| Formula | System | Functional | Remark | ²⁷Al principal hyperfine constant A_ii (smallest in magnitude) [MHz] | Aluminum-27 A-tensor principal value ranked second by magnitude [MHz] | Largest-magnitude principal value of the ²⁷Al hyperfine tensor [MHz] |
|---|---|---|---|---|---|---|
| corundum (Al2O3) | S substitutional on O, charge +1, spin 1/2, about C2 symmetry, nucleus: Al with 6 O at 1.84 to 2.06 Å, 4.74 Å from the atom with the most spin, mean of 2 alike | hybrid DFT (HSE06) | this charge is never the stable one; the isotropic part lacks core polarization | 1.02 | 1.04 | 4.20 |
| AlN (aluminum nitride) | Hf-Ti pair (Hf_Al–Ti_Al), charge -1, spin 3/2, about C1 symmetry, nucleus: Al with 4 N at 1.82 to 1.91 Å, 3.18 Å from the atom with the most spin | hybrid DFT (HSE06) | the ground state is unsure; the isotropic part lacks core polarization | 11.3 | 11.7 | 13.7 |